First-principles data

Compound  Symmetry  Case  Theory  Remark  Result  measured
EuOH  R-3m, No. 166  -  HSE06  -  largest spin moment on one atom 5.984 μB  -
V3IrGeSi3  R3, No. 146  -  HISS  -  density of states within about 0.2 eV of the Fermi level 0.169 states/eV per atom  -
InSiS3  P-31m, No. 162  -1% (0001) biaxial strain  HSE06+D3  -  lowest optical phonon at the zone centre (negative if imaginary) 57.46 cm⁻¹  -
Cd2Si2AsSb3  C2  -  r2SCAN  -  hole mass (harmonic mean over directions) 0.100 m_e; highest zone-centre vibration of the computed cell 351.3 cm⁻¹  -
ordered HgS0.375Se0.125Te0.5  P3m1, No. 156  -  r2SCAN  -  lowest optical phonon at the zone centre (negative if imaginary) 10.57 cm⁻¹  -
Ti3VC4  Pm-3m, No. 221  -  HSE06  -  calculated band gap 0.00 eV  -
Cs3Cd2Cl7  I4/mmm, No. 139  -  PBEsol  -  shear modulus (Hill average) 9.96 GPa; Young's modulus (Hill average) 26.32 GPa; elastic constant C11 47.63 GPa; elastic constant C12 12.70 GPa; elastic constant C13 14.51 GPa  -
Sc5Co4Cu  P4/mmm, No. 123  -  HSE06  -  calculated band gap 0.00 eV  -
Ge3Ga3Sb3SeS2  P31m, No. 157  uniaxially strained by -2% along [11-20]  OFR2  -  calculated smallest direct gap 0.331 eV  -
HfTaNb  I4mm, No. 107  -  PBEsol  -  resistivity times mean free path, ρλ (mean over directions) 6.550 10⁻¹⁶ Ω m²; resistivity times mean free path, ρλ (in the basal plane) 5.682 10⁻¹⁶ Ω m²; resistivity times mean free path, ρλ (along c) 9.432 10⁻¹⁶ Ω m²; Poisson's ratio (Hill average) 0.354; longitudinal speed of sound in a polycrystal 4.022 km/s; transverse speed of sound in a polycrystal 1.912 km/s  -
InB3Sb2As2  R3m, No. 160  -  r2SCAN+D3(BJ)  -  formation energy 0.23 eV/atom  -
InGa3P2Sb2  P3m1  +3% biaxial strain in the (0001) plane, other dimensions held  r2SCAN  -  mean distance to the nearest neighbour 2.557 Å; shortest distance from In to its first shell of neighbours 2.595 Å; longest distance from In to its first shell of neighbours 2.617 Å  -
TiCoBi  F-43m  -  LDA  without LO-TO splitting  highest zone-center phonon 247 cm-1  -
LuScZnIn  I4/mmm, No. 139  -  LDA  -  density of states within about 0.4 eV of the Fermi level 0.686 states/eV per atom  -
α-SnSe  Pnma  -  LDA  -  calculated band gap 0.36 eV  band gap = 0.86 eV (Pnma, 300 K, indirect)
AuPd  P-6m2  -  HSE06  doubtful: it includes the strain energy of another functional's geometry  formation energy -0.09 eV/atom  -
Ti2Ag  I4/mmm  -1.5% uniaxial strain along [001], other dimensions held  HSE06  -  calculated band gap 0.00 eV  -
ordered Sc0.2Ga0.8N  I4/m, No. 87  -  rev-vdW-DF2  doubtful: it includes the strain energy of another functional's geometry  formation energy -0.54 eV/atom  -
MgLaY  I4mm, No. 107  +3.38% shear deformation between [110] and [001]  HSE12  -  calculated band gap 0.00 eV  -
La3RhAl3Sn2  P-62m  -  PBEsol  -  formation energy -0.73 eV/atom  -
ordered TiPtGe0.75Si0.25  Amm2, No. 38  -  r2SCAN  -  lattice constant a 4.190 Å; lattice constant b 8.383 Å; lattice constant c 11.86 Å; density 9.712 g/cm³; mean distance to the nearest neighbour 2.551 Å  -
MgIn2GeN4  I-42m, No. 121  -1.5% (100) biaxial strain  RS-DDH  -  calculated smallest direct gap 2.113 eV  -
TiNbGa2As2  P4mm, No. 99  -  r2SCAN  -  calculated band gap 0.00 eV  -
Cd2PdPtH8  C2/m, No. 12  -  HSE06  -  formation energy 0.03 eV/atom  -
Hg2Zn3S3Se2  R3m  -  HSE06  -  calculated smallest direct gap 0.968 eV  -
CsK2AsO4  I-42m, No. 121  at 5 gigapascals  r2SCAN  -  lattice constant a 6.246 Å; lattice constant c 7.400 Å; density 4.027 g/cm³; mean distance to the nearest neighbour 2.075 Å  -
Nb2V3Al  R-3m  +1.2% biaxial strain in the (11-20) plane  r2SCAN-L  -  density of states within about 0.2 eV of the Fermi level 1.066 states/eV per atom  -
Sc2HfS4  Cmmm, No. 65  -  rVV10  -  volume 20.0 Å³/atom  -
HfSnPtSe6  R3, No. 146  +2.4% (0001) biaxial strain  HSE06+D3(BJ)  -  volume 23.7 Å³/atom  -
ScZrTi2P2  I4mm, No. 107  -  r2SCAN  without LO-TO splitting  highest zone-center phonon 364 cm-1  -
ZnZr2Sn  I4/mmm, No. 139  -  MACE-MPA-0 (machine-learned potential)  -  volume 20.4 Å³/atom  -
ZnO  F-43m, No. 216  uniaxially strained by -1.2% along [001]  QSGW  -  calculated band gap 3.82 eV  unstrained ZnO (zinc blende, F-43m): band gap = 3.27 eV